| formula | symmetry | theory | result |
|---|---|---|---|
| YGaSi | Imma, no. 74 | r2SCAN meta-GGA | Δa/a (%) per 1% ΔV/V 0.47; Δb/b (%) per 1% ΔV/V 0.33; percent c-axis strain at 1% volumetric strain 0.20 |
| BaBe2(BO3)2 | Fddd, no. 70 | r2SCAN meta-GGA | Δa/a (%) per 1% ΔV/V 0.70; Δb/b (%) per 1% ΔV/V 0.29; percent c-axis strain at 1% volumetric strain 0.01 |
| YbGa2 | P63/mmc, no. 194 | r2SCAN meta-GGA | Δa/a (%) per 1% ΔV/V 0.24; percent c-axis strain at 1% volumetric strain 0.53 |
| Cu2MgSiSe3S | Cm, no. 8 | r2SCAN meta-GGA | Δa/a (%) per 1% ΔV/V 0.29; Δb/b (%) per 1% ΔV/V 0.30; percent c-axis strain at 1% volumetric strain 0.36 |
| hafnium diphosphide | Pnma, no. 62 | r2SCAN meta-GGA | Δa/a (%) per 1% ΔV/V 0.36; Δb/b (%) per 1% ΔV/V 0.36; percent c-axis strain at 1% volumetric strain 0.28 |
| strontium peroxide | Pnma, no. 62 | r2SCAN meta-GGA | Δa/a (%) per 1% ΔV/V 0.32; Δb/b (%) per 1% ΔV/V 0.19; percent c-axis strain at 1% volumetric strain 0.49 |
| Ba2MnZn2As2O2 | I4/mmm, no. 139 | r2SCAN meta-GGA | Δa/a (%) per 1% ΔV/V 0.20; percent c-axis strain at 1% volumetric strain 0.60 |
| Bi2Te3-type indium(III) telluride | - | r2SCAN+rVV10 | Δa/a (%) per 1% ΔV/V 0.16; percent c-axis strain at 1% volumetric strain 0.68 |
| Ruddlesden–Popper Sr2FeO3F | - | r2SCAN+U | Δa/a (%) per 1% ΔV/V 0.32; percent c-axis strain at 1% volumetric strain 0.37 |
| YMgAl | P-62m, no. 189 | r2SCAN meta-GGA | Δa/a (%) per 1% ΔV/V 0.35; percent c-axis strain at 1% volumetric strain 0.31 |
| Co3InSnS2 | R-3m, no. 166 | r2SCAN meta-GGA | Δa/a (%) per 1% ΔV/V 0.29; percent c-axis strain at 1% volumetric strain 0.42 |
| SrIr2B2 | Fddd, no. 70 | r2SCAN meta-GGA | Δa/a (%) per 1% ΔV/V 0.38; Δb/b (%) per 1% ΔV/V 0.29; percent c-axis strain at 1% volumetric strain 0.33 |
| Ag2HgSnSe2S2 | C2 | r2SCAN+rVV10 | Δa/a (%) per 1% ΔV/V 0.37; Δb/b (%) per 1% ΔV/V 0.46; percent c-axis strain at 1% volumetric strain 0.17 |
| MnCoAl2 | P4/mmm | r2SCAN meta-GGA | Δa/a (%) per 1% ΔV/V 0.27; percent c-axis strain at 1% volumetric strain 0.45 |
| Hf4AlC3 | P63/mmc, no. 194 | r2SCAN meta-GGA | Δa/a (%) per 1% ΔV/V 0.31; percent c-axis strain at 1% volumetric strain 0.38 |
| LiErGe | P-62m, no. 189 | r2SCAN meta-GGA | Δa/a (%) per 1% ΔV/V 0.39; percent c-axis strain at 1% volumetric strain 0.22 |